Calculated properties

polar orthorhombic Pca21 phase of ZrO2 with sulfur on 3.12% of the anion sites, stress-free, Zr32O62S2 cell, uniform polarization reversal through the tetragonal structure by HSE06 on r2SCAN+rVV10 geometries (remark: the tetragonal structure is distorted) -> computed band gap (at the transition state) 3.51 eV
Sb2Te3 (antimony telluride), PKA on the Te sublattice, tetradymite structure, bonded to 6 Sb, 140-atom cell at 0 K, at r2SCAN+rVV10's lattice, kicked about 3° off the line of one of its bonds, towards that neighbour, 3° from pointing at a bonded neighbour, 132° from the c axis, on a line that passes 0.2 Å from the Sb atom 3.2 Å ahead, one trajectory after a recoil of 9.09 eV by RPBE on r2SCAN geometries (remark: not checked against measurements) -> potential energy over the perfect crystal's (at the trajectory's highest frame) 6.40 eV
(0001) surface of α-Al2O3, hydroxylated with 15.3 bridging OH per nm², reaction O-H* + O-Sn(OH)3* → (O)2Sn(OH)2* + H2O (condensation; following O-H* + SnCl4 → O-SnCl3* + HCl and then O-SnCl3* + H2O → O-SnCl2(OH)* + HCl and then O-SnCl2(OH)* + H2O → O-SnCl(OH)2* + HCl and then O-SnCl(OH)2* + H2O → O-Sn(OH)3* + HCl; the grafted Sn is bonded to one O and two OH of the surface), 1.37 nm² cell by HSE06-D3(BJ)//r2SCAN+rVV10 -> lowest unoccupied level of the slab (after the step, with any gaseous product gone, relative to vacuum) -1.52 eV
Bi-substituted GaN (P63mc, N-site dopant fraction 2.78%, dopant concentration 1.2×10²¹ cm⁻³), periodic array of neutral dopants, at the undoped r2SCAN lattice, no spin-orbit coupling by TASK on r2SCAN geometries (remark: not checked against measurements) -> band velocity relative to the undoped band's (corrected for the array's band folding, conduction band, at the level that one electron per dopant would reach) 0.98, spectral weight kept by the unfolded band (conduction band, at the level that one electron per dopant would reach) 87 %, share of the band on Bi (conduction band, at the level that one electron per dopant would reach) 0.8 %, share of the band on the replaced atom before doping (conduction band, at the level that one electron per dopant would reach) 1.8 %
aqueous cleavage of the Si-O bond of Si(OH)3-OAs(OH)2 (a cluster model of arsenic-doped oxide) by HF with HCl, 3 further explicit waters, etchant at 1 mol/L, its parts already together, associative path by ωB97M-V/SMD//B3LYP-D4 (remark: this method missed its lab check) -> electronic energy of the reactant complex relative to the separated reactants -64.8 kJ/mol, electronic energy of the first transition state relative to the separated reactants (Si-F forms and H transfer) -21.7 kJ/mol, electronic energy of the first intermediate relative to the separated reactants (adduct) -71.1 kJ/mol, electronic energy of the second transition state relative to the separated reactants (H transfer) -47.3 kJ/mol, electronic energy of the second intermediate relative to the separated reactants (adduct) -52.9 kJ/mol, electronic energy of the third transition state relative to the separated reactants (H transfer) -39.1 kJ/mol
Fe4 cluster on Cu(100), unreacted with the surface by RPBE (remark: the same calculation in r2SCAN+rVV10 missed its lab check) -> energy of the heaped or upright form less the flat-lying form 0.71 eV
hydroxylated (-111) surface of monoclinic HfO2 with 2.3 terminal and 2.3 bridging OH groups per nm², O atom (bonded to C, and to Hf of the surface) of intact adsorbed HCHO, coverage 0.76 per nm² by r2SCAN on r2SCAN+rVV10 geometries (remark: a bond of the surface opens) -> Bader charge of O (ground state) -1.25 e, Bader charge of O (with the core hole, counting its charge) -0.71 e, adsorbate's gain of Bader electrons with the core hole (which overstates the charge transfer) 0.35
adsorbate-free Co (0001) facet, C atom (bonded to 3 H and C) of intact adsorbed EtCOOH, coverage 1.19 per nm² by RPBE ΔSCF on r2SCAN+rVV10 geometries (remark: its lab check passed, but had no case like this; the hole is probably overscreened in this small cell) -> core-level C 1s binding energy (from the Fermi level, calibrated to one measured line) 285.40 eV
wurtzite gallium nitride (P63mc), As_{N}–Li_{Ga} pair, in its lowest form at each charge by HSEsol (remark: its two charges lie on unlike sites or axes; not checked against measurements) -> transition level above valence band (0/-1) 1.47 eV, pressure coefficient of the transition level's height above the valence band (0/-1) 26 meV/GPa, pressure coefficient of the transition level's depth below the conduction band (0/-1) 10 meV/GPa
a-InGaZnO4 model prepared by cooling at 3 K/ps, Zn atom (bonded to 4 O; 2.42 Å from the defect) (the lower in coupling of 2 such) at interstitial H (charge +1; as a hydroxyl; nearest metals Ga at 2.2 Å, Zn at 2.4 Å, Zn at 2.4 Å, Zn at 2.5 Å and In at 2.7 Å) by r²SCAN (remark: such values missed their lab check; a learned potential made the glass) -> quadrupole coupling C_Q of ⁶⁷Zn -25.7 MHz, field-gradient asymmetry η 0.17
V_Al near the Al0.25Ga0.75N/GaN(0001) interface, with the Al0.25Ga0.75N pseudomorphic, 6.1 Å into the Al0.25Ga0.75N from interface 2, the N face, (000-1), of GaN against Al0.25Ga0.75N, at a site bonded to 4 N by TASK (remark: one site in one model; one charge is only metastable; the defect moves or rebonds away from this site; the same calculation in HSE06 missed its lab check) -> transition level above valence band of GaN (+4/+3) -0.58 eV
amorphous HfO2/amorphous In3GaZn2O8 heterostructure, N on O's site with added H (charge +6; 1.2 Å into the amorphous In3GaZn2O8 from the interface; nearest its centre are H at 1.2 Å, N at 1.2 Å and O at 1.3 Å) in a stack by PBEsol on HSE06 geometries (remark: atoms' shifts narrowly missed their lab check; one small model of the interface; includes a wider rearrangement of the stack; atoms move off their sites) -> initial-state O 1s binding-energy shift caused by the defect (one atom 3.2 Å from the defect's centre) 0.49 eV, initial-state In 3d binding-energy shift caused by the defect (one atom 3.4 Å from the defect's centre) 0.61 eV, initial-state O 1s binding-energy shift caused by the defect (one atom 3.4 Å from the defect's centre) 0.59 eV, initial-state O 1s binding-energy shift caused by the defect (one atom 3.6 Å from the defect's centre) 1.33 eV, initial-state O 1s binding-energy shift caused by the defect (one atom 3.8 Å from the defect's centre) 0.39 eV, initial-state In 3d binding-energy shift caused by the defect (one atom 3.8 Å from the defect's centre) 0.78 eV
the reaction HCOOH* → COOH* + H* on Ru(0001) precovered with 5.9 CH3 per nm², 1.02 nm² cell by r2SCAN+rVV10//rev-vdW-DF2 (remark: not checked against measurements) -> reaction energy (each species adsorbed separately) -0.89 eV
single Cr_ad on Si(111) with all top-layer Si atoms singly F-terminated by transition-state theory on PBEsol with r2SCAN+rVV10's prefactor (remark: the same calculation in r2SCAN+rVV10 missed its lab check on barriers; an idealized termination; only a scale, as the barrier is under 3 kT) -> rate per path of hopping in the easiest direction (250 °C) 3.9e+11 s⁻¹, rate per path of hopping in the easiest direction (400 °C) 6.4e+11 s⁻¹
amorphous In-Ga-Zn oxide (In:Ga:Zn = 2:3:1), Ga atom (bonded to 5 O; 3.93 Å from the defect) at interstitial H (charge -1; as a hydroxyl; nearest metals Ga at 2.5 Å, In at 2.7 Å, Ga at 2.9 Å, In at 2.9 Å and Ga at 3.1 Å) by r²SCAN (remark: such values missed their lab check; a learned potential made the glass; metals trap two of the electrons, and in HSE06 such forms are almost never as stable as charge +1) -> quadrupole coupling C_Q of ⁷¹Ga 20.8 MHz, field-gradient asymmetry η 0.71
WO3 (amorphous), reaction W-O + HCl → W-Cl + H-O of one molecule with one W-O bond, at one 1.7 Å bond picked for a low transition state, with the attacked W bonded to 5 O, and the leaving O to 1 W by PBE0-D3(BJ) on r2SCAN+rVV10 geometries (remark: not checked against measurements; a learned potential made the glass; its cells are open ones, with large voids; the search is unsure in glasses with a metal) -> energy of the molecule beside the bond before it reacts (relative to the free gas and the empty glass) -0.37 eV
HfZrO4 (Pc), Al on Hf's site next to Ga on Hf's site, polar orthorhombic phase, Hf and Zr in alternate (001) planes, charge -2, atom: Al with 6 O at 1.86 to 2.16 Å, part of the defect by HSE06 ΔSCF on r2SCAN geometries (remark: such values missed their lab check, which had only other elements) -> core-level Al 2p binding-energy shift (relative to Al on Hf's site at charge -1) -0.55 eV
amorphous indium zinc oxide with an atomic In:Zn ratio of 5:1, O atom (neighbours In at 2.08 Å (which has 6 O), In at 2.10 Å (5 O), In at 2.14 Å (6 O); 2.75 Å from the defect) at interstitial H (charge -1; as H on metal; nearest metals In at 1.9 Å, In at 2.0 Å, Zn at 2.7 Å, In at 3.2 Å and In at 3.4 Å) by r²SCAN (remark: such values missed their lab check; a learned potential made the glass; usually not the lowest form at this charge) -> quadrupole coupling C_Q of ¹⁷O 3.93 MHz, field-gradient asymmetry η 0.22
single Sn adatom on fully H-passivated 4H-SiC(0001), one H on every outermost Si atom, unreacted with the surface by rev-vdW-DF2 (remark: the same calculation in r2SCAN+rVV10 missed its lab check; the program warned about an electronic state) -> binding energy against the free atom (positive if bound) 0.49 eV
Al(111) (clean surface), ordered monolayer of the phosphonic acid C11H23O3P (R-PO(OH)2 → RPO3H* + ½ H2, R = undec-10-enyl), 4.84 molecules per nm², 1 per cell by optB88-vdW on rev-vdW-DF2 geometries (remark: not checked against measurements; noisy by about 0.05 eV) -> work function of the uncoated surface 4.26 eV
the gas-phase protolysis Ru(acac)2(CO)2 + N2H4 → Ru(NH2NH)(acac)(CO)2 + Hacac, Hacac: acetylacetone (enol), acac: acetylacetonate by transition-state theory with Eckart tunneling on ωB97M-V//ωB97X-D3(BJ) (remark: this method missed its lab check on rates) -> log10 of the reaction probability per collision (100 °C, high-pressure limit) -17.7, log10 of the reaction probability per collision (200 °C, high-pressure limit) -15.1, log10 of the reaction probability per collision (300 °C, high-pressure limit) -13.4, log10 of the reaction probability per collision (400 °C, high-pressure limit) -12.2
amorphous indium zinc oxide with an atomic In:Zn ratio of 2:1, O atom (bonded to 3 In; 1.58 Å from the defect) at interstitial H (charge -1; as a hydroxyl; nearest metals In at 2.5 Å, Zn at 2.5 Å, In at 2.6 Å, In at 2.7 Å and In at 3.0 Å) by LAK on r2SCAN geometries (remark: such values missed their lab check; a learned potential made the glass; it may ionize in a larger cell; metals trap two of the electrons, and in HSE06 such forms are almost never as stable as charge +1) -> quadrupole coupling C_Q of ¹⁷O 4.24 MHz
H in place of one Si atom 2.3 Å below the Mo/Si-terminated tetragonal MoSi2(110) surface, H sits at the side of the vacancy, whose formation is included by RPBE on rescaled rev-vdW-DF2 geometries (remark: the same calculation in rev-vdW-DF2 missed its lab check on pure metals) -> substitution energy (H taken from gaseous ½ H2, Si returned to solid Si) 2.64 eV, segregation energy (from the like site 4.5 Å deep, negative if this site is favored) 0.35 eV
Si dangling bond back-bonded to two Si and one O near the HfSiO4/Si(001) interface, 0.7 Å into the Si from interface 1, the upper (001) face of Si against HfSiO4, total charge -1, reaction: Si-H + H in a bond of the channel → bare Si + H2 by r²SCAN (remark: one path at one site in one model; the bonds that change differ from those named; the H2 is bound to the site; the same calculation in HSE06 missed its lab check) -> reverse barrier 0.14 eV
cleavage of the Si-N bond in Si(NH2)2(OH)-N(SiH3)2 (Si3N4 cluster model) by aqueous F⁻ in the presence of NH4⁺, 3 further explicit waters, etchant at 1 mol/L, its parts already together, associative path by PBE0-D3(BJ)/SMD//B3LYP-D4 (remark: this method missed its lab check; the change with temperature is unreliable; probably overstates the barrier, as another protonated group would leave first; ωB97M-V's Si-N barriers are far below those from measured etch rates) -> log10 of the Eyring rate per bond in s⁻¹ (80 °C, 1 mol/L of preassociated etchant) 2.6
regular silicon-silicon bond near the interface of SiO2 with (001) silicon (structural model 2), 1.9 Å into the Si from interface 1, total charge +1, reaction: Si-H-Si → Si-Si + H on a nearby anion by r2SCAN + transition-state theory with a kT/h prefactor (remark: one path at one site in one model; the products have a lower arrangement; not checked against measurements) -> log10 of the zero-point-corrected reverse rate per second (at 125 °C) 8.3, log10 of the zero-point-corrected reverse rate per second (at 400 °C) 10.4
amorphous indium gallium oxide with an atomic In:Ga ratio of 1:1, In atom (bonded to 6 O; 2.77 Å from the defect) at interstitial H (charge +1; as a hydroxyl; nearest metals Ga at 2.4 Å, Ga at 2.7 Å, In at 2.8 Å, In at 2.8 Å and In at 2.8 Å) by LAK on r2SCAN geometries (remark: such values missed their lab check, which had only other elements; a learned potential made the glass) -> quadrupole coupling C_Q of ¹¹⁵In 180 MHz
tetragonal Ru2Al3 (I4/mmm), vacancy-assisted tungsten migration, on Ru's site, paired with a vacancy of Ru by PBEsol on r2SCAN geometries (remark: not checked against measurements; an upper bound; activation energies built on it missed their lab check) -> migration barrier (within the (001) plane) 3.31 eV, upper bound on the migration barrier (in all three dimensions) 6.84 eV, top of the highest hop in which the guest moves (above the lowest guest-vacancy pair) 2.60 eV
cubic boron arsenide (F-43m), Pt_{i} defect, in the lowest form on its migration path by r²SCAN (remark: not checked against measurements) -> relaxation volume (charge 0) 24.2 Å³
Sc-substituted polar orthorhombic HfO2 with Sc on 6.25% of cation sites and 1.56% of the O sites vacant to compensate it, (111) film at +1% biaxial strain, one quasi-random Hf30Sc2O63 cell, uniform polarization reversal with oxygen crossing the cation planes, through Pbcm by PBEsol (remark: not checked against measurements) -> switching barrier 171.0 meV per formula unit, energy of the reversed state relative to the start, with the dopants left in place -1.1 meV per formula unit, spontaneous polarization (half the charge switched along c) 68.3 μC/cm²
amorphous multicomponent oxide with In, Ga and Zn cations in a mole ratio of 2:1:2, O atom (bonded to 1 In, 1 Ga and 2 Zn; 3.52 Å from the defect) at interstitial H (charge -1; as a hydroxyl; nearest metals Zn at 2.6 Å, Zn at 2.7 Å, In at 2.7 Å, Ga at 3.0 Å and Zn at 3.2 Å) by HSE06 on r2SCAN geometries (remark: such values missed their lab check; a learned potential made the glass; it may ionize in a larger cell; metals trap two of the electrons, and in HSE06 such forms are almost never as stable as charge +1; includes a lasting rearrangement of the glass) -> quadrupole coupling C_Q of ¹⁷O -3.07 MHz
thermal ALD of CoSi on Co/Si-terminated CoSi(100) from CoCp2, then Si2H6, doses: 10 Pa for 2 s then 100 Pa for 10 s, with 5 s purges by a mean-field microkinetic model on rev-vdW-DF2 (worse than guessing on published processes) (remark: this model missed its lab check; growth from the precursor alone may be false; the model has no sink for the precursor's carbon, so any that stays limits growth; no growth of CoSi, with solid SiC favoured; that may be false, as this functional puts deposition too far uphill) -> net Co growth per cycle (100 °C) 0.00 atoms/nm², net Si growth per cycle (100 °C) 0.00 atoms/nm², net Co growth per cycle (400 °C) 0.055 atoms/nm², net Si growth per cycle (400 °C) 0.11 atoms/nm²